DFT results

trigonal W3MoS7Se (P3m1) by r2SCAN+rVV10 => calculated bandgap energy 0.87 eV
tetragonal lanthanum ruthenium phosphide LaRu2P2 (I4/mmm), using the LaNi2P2 cell parameters by DFT-PBEsol => ρ_0λ along c 10.39 10⁻¹⁶ Ω m²